Calculated properties

[r2SCAN meta-GGA] Ge (Fd-3m), ordered alloy with Sn substituting for 1 of 16 Ge atoms, neutral Ge15Sn cell of symmetry R3m (remark: good to about 1 Å³): misfit volume per Sn solute atom with respect to the pure host = 11.6 Å3